DFT results

Zn₅S₂Se₂Te (R3m) by PET-OMat-S (machine-learned potential) => volume 23.4 Å³/atom